Computed values

Calculations on an O atom (bonded to 2 Ga and 2 Zn; 3.65 Å from the defect) at interstitial H (charge -1; as a hydroxyl; nearest metals Zn at 2.4 Å, Ga at 2.5 Å, Ga at 2.6 Å, Zn at 2.7 Å and Ga at 3.0 Å) in gallium zinc oxide (amorphous, 1 Ga per 1 Zn) with HSE06 on r2SCAN geometries (remark: such values missed their lab check; a learned potential made the glass; metals trap two of the electrons; includes a lasting rearrangement of the glass) yield a C_Q(¹⁷O) of 2.24 MHz.

With r2SCAN with semicore states, we obtain for an O atom (bonded to 1 In and 2 Ga at 1.89 to 2.13 Å) in indium gallium oxide (amorphous, 2 In per 1 Ga) (defect-free, quenched sample 6) (remark: such values missed their lab check; a learned potential made the glass) a C_Q(¹⁷O) of 4.70 MHz.

With r2SCAN, we obtain for an O atom (bonded to 2 In and 1 Ga; 3.86 Å from the defect) at an O vacancy holding two H (charge 0; as two H on metals; the missing O was bonded to 1 In and 2 Ga; nearest metals Ga at 1.8 Å, In at 2.2 Å, Ga at 2.4 Å, Ga at 3.4 Å and Ga at 3.8 Å) in a-InGaZnO (In:Ga:Zn = 2:3:1) (remark: such values missed their lab check; a learned potential made the glass) a C_Q(¹⁷O) of 4.90 MHz and an EFG asymmetry parameter η of 0.51.

With r2SCAN, we obtain for an O atom (bonded to 3 Ga; 2.79 Å from the defect) at an O vacancy holding one H (charge +1; as H on metal; the missing O was bonded to 3 Ga; nearest metals Ga at 1.6 Å, Ga at 1.9 Å, Ga at 2.3 Å, Ga at 3.2 Å and Ga at 3.6 Å) in gallium zinc oxide (amorphous, 5 Ga per 1 Zn) (remark: such values missed their lab check; a learned potential made the glass; includes a lasting rearrangement of the glass) a C_Q(¹⁷O) of 5.81 MHz and an EFG asymmetry parameter η of 0.33.

Calculations on an O atom (neighbours Zn at 1.90 Å (which has 4 O), In at 2.05 Å (5 O), In at 2.21 Å (4 O), In at 2.38 Å (6 O); 2.36 Å from the defect) at an O vacancy (charge 0; the missing O was bonded to 3 In; nearest metals In at 1.8 Å, In at 1.9 Å, In at 2.4 Å, Zn at 3.0 Å and In at 3.8 Å) in indium zinc oxide (amorphous, 5 In per 1 Zn) with r2SCAN (remark: such values missed their lab check; a learned potential made the glass) yield a C_Q(¹⁷O) of 1.40 MHz and an EFG asymmetry parameter η of 0.72.

With r2SCAN, we obtain for an O atom (bonded to 2 In and 1 Ga; 3.41 Å from the defect) at interstitial H (charge +1; as a hydroxyl; nearest metals In at 2.5 Å, In at 2.6 Å, In at 2.6 Å, In at 2.8 Å and In at 3.1 Å) in amorphous In-Ga-Zn oxide (In:Ga:Zn = 10:1:1) (remark: such values missed their lab check; a learned potential made the glass; includes a lasting rearrangement of the glass) a C_Q(¹⁷O) of 5.06 MHz and an EFG asymmetry parameter η of 0.88.

Calculations on an O atom (bonded to 2 Ga and 2 Zn; 3.03 Å from the defect) at an O vacancy holding one H (charge +1; as H on metal; the missing O was bonded to 2 Ga and 1 Zn; nearest metals Ga at 1.6 Å, Zn at 2.6 Å, Ga at 2.7 Å, Ga at 2.9 Å and Ga at 3.1 Å) in a-InGaZnO (In:Ga:Zn = 1:2:1) with HSE06 on r2SCAN geometries (remark: such values missed their lab check; a learned potential made the glass) yield a C_Q(¹⁷O) of 3.96 MHz.

Calculations on an O atom (bonded to 1 In, 1 Ga and 1 Zn; 3.39 Å from the defect) at an O vacancy with one H 3.4 Å away (charge -1; as H on metal; the missing O was bonded to 3 In and 1 Ga; the metals nearest to the vacant site are Ga at 1.5 Å, Zn at 1.9 Å, Ga at 2.2 Å, Zn at 3.2 Å and Ga at 3.3 Å) in a-InGaZnO4 with HSE06 on r2SCAN geometries (remark: such values missed their lab check; a learned potential made the glass; metals trap two of the electrons, and in HSE06 such forms are almost never as stable as charge +1) yield a C_Q(¹⁷O) of 4.33 MHz.

Calculations on an O atom (bonded to 2 In and 1 Ga; 3.35 Å from the defect) at an O vacancy holding one H (charge -1; as H on metal; the missing O was bonded to 3 Ga; nearest metals Ga at 1.6 Å, Ga at 1.7 Å, Ga at 2.1 Å, Ga at 3.4 Å and Ga at 3.5 Å) in amorphous In-Ga-Zn oxide (In:Ga:Zn = 1:4:1) with LAK on r2SCAN geometries (remark: such values missed their lab check; a learned potential made the glass; metals trap two of the electrons, and in HSE06 such forms are almost never as stable as charge +1) yield a C_Q(¹⁷O) of 4.25 MHz.

Calculations on an O atom (bonded to 1 In, 2 Ga and 1 Zn; 3.32 Å from the defect) at an O vacancy (charge +2; the missing O was bonded to 2 In, 1 Ga and 1 Zn; nearest metals In at 2.5 Å, Zn at 2.5 Å, In at 2.6 Å, Ga at 3.1 Å and Ga at 3.1 Å) in a-InGaZnO (In:Ga:Zn = 3:2:1) with r2SCAN (remark: such values missed their lab check; a learned potential made the glass; the sign means little, as η is near 1) yield a C_Q(¹⁷O) of -2.56 MHz and an EFG asymmetry parameter η of 0.99.

Calculations on an O atom (bonded to 3 Ga; 3.64 Å from the defect) at an O vacancy (charge 0; the missing O was bonded to 3 Ga; nearest metals Ga at 1.5 Å, Ga at 1.9 Å, Ga at 2.2 Å, Ga at 3.1 Å and Zn at 3.4 Å) in gallium zinc oxide (amorphous, 2 Ga per 1 Zn) with LAK on r2SCAN geometries (remark: such values missed their lab check; a learned potential made the glass; includes a lasting rearrangement of the glass) yield a C_Q(¹⁷O) of 5.78 MHz.

With LAK on r2SCAN geometries, we obtain for an O atom (bonded to 3 Ga; 2.94 Å from the defect) at an O vacancy holding one H (charge +1; as H on metal; the missing O was bonded to 4 Ga; nearest metals Ga at 1.9 Å, Ga at 2.2 Å, Ga at 2.3 Å, Ga at 2.5 Å and Ga at 3.3 Å) in indium gallium oxide (amorphous, 1 In per 5 Ga) (remark: such values missed their lab check; a learned potential made the glass) a C_Q(¹⁷O) of 4.60 MHz.